First-principles data

| compound | space group | system | method | remark | result |
|---|---|---|---|---|---|
| TaMo8 | I4/mmm | +0.75% shear strain between [001] and [100] | r2SCAN | - | density of states within about 0.2 eV of the Fermi level 0.483 states/eV per atom; energy relative to the unstrained cell 0.253 meV/atom; shear stress 0.732 GPa |
| La3Mg2Ga | P-3m1 | on the lattice of La3In2Ga | HSE06 | - | density of states within about 0.2 eV of the Fermi level 0.824 states/eV per atom |
| TaMnIrNi | Pmmm | - | PBEsol | - | density of states within about 0.2 eV of the Fermi level 0.845 states/eV per atom; mean Fermi velocity 3.285 10⁵ m/s; spin polarisation near the Fermi level 8.57 %; shear modulus (Hill average) 129.1 GPa; Young's modulus (Hill average) 327.2 GPa; largest spin moment on one atom 1.895 μB |
| Cu3BiSe4 | C2/m | - | PBEsol | - | density of states within about 0.2 eV of the Fermi level 0.404 states/eV per atom |
| ScPtCu | Cmcm | - | LDA (VWN) | - | density of states within about 0.2 eV of the Fermi level 0.608 states/eV per atom |
| Zr3TiP2Te4 | Pm | on the lattice of Zr3TiP2Se4 | sX-LDA | - | density of states within about 0.2 eV of the Fermi level 0.344 states/eV per atom |
| InScCu4 | F-43m | - | HISS | - | density of states within about 0.2 eV of the Fermi level 0.064 states/eV per atom |
| NbMoPd | P4/nmm | +2% biaxial strain in the (001) plane | r2SCAN | - | density of states within about 0.2 eV of the Fermi level 0.666 states/eV per atom; energy relative to the unstrained cell 13.45 meV/atom; mean in-plane stress, positive in tension 6.713 GPa |
| Fe3Al2Si | P4/mmm | - | BEEF-vdW | doubtful: it relaxed to a cell whose proportions differ from the given one's by over 8% | density of states within about 0.2 eV of the Fermi level 0.955 states/eV per atom; spin polarisation near the Fermi level -46.08 %; largest spin moment on one atom 0.719 μB |
| delafossite PdCoO2 | R-3m | +1.5% uniaxial strain along [1-100], other dimensions held | r2SCAN | - | density of states within about 0.2 eV of the Fermi level 0.127 states/eV per atom; energy relative to the unstrained cell 2.345 meV/atom; uniaxial stress, positive in tension 4.915 GPa |
| Zr3Ga5 | Pmmm | - | r2SCAN+SOC | - | density of states within about 0.2 eV of the Fermi level 0.455 states/eV per atom |
| HfZr4Ag | P4/mmm | - | HSE06 | - | density of states within about 0.2 eV of the Fermi level 0.890 states/eV per atom; shear modulus (Hill average) 46.71 GPa; Young's modulus (Hill average) 120.8 GPa; elastic constant C11 165.3 GPa; elastic constant C12 45.36 GPa; elastic constant C13 80.65 GPa |
| TaRh4Al5 | P4/mmm | - | PBEsol | - | density of states within about 0.2 eV of the Fermi level 0.305 states/eV per atom; shear modulus (Hill average) 103.5 GPa; Young's modulus (Hill average) 264.6 GPa; elastic constant C11 346.5 GPa; elastic constant C12 117.8 GPa; elastic constant C13 146.7 GPa |
| V5Ru | Cmmm | +1.5% biaxial strain in the (100) plane | LDA | - | density of states within about 0.2 eV of the Fermi level 0.991 states/eV per atom |
| TiGaAl2 | I4/mmm | - | r2SCAN | - | density of states within about 0.2 eV of the Fermi level 0.370 states/eV per atom; mean Fermi velocity 5.602 10⁵ m/s; Drude plasma energy (mean over directions) 4.609 eV; Drude plasma energy (in the basal plane) 4.787 eV; Drude plasma energy (along c) 4.229 eV; resistivity times mean free path, ρλ (mean over directions) 14.07 10⁻¹⁶ Ω m² |
| Mg2NbPd3 | P4/mmm | - | PBEsol | - | density of states within about 0.2 eV of the Fermi level 0.417 states/eV per atom; shear modulus (Hill average) 59.50 GPa; Young's modulus (Hill average) 155.1 GPa; elastic constant C11 223.1 GPa; elastic constant C12 71.37 GPa; elastic constant C13 110.1 GPa |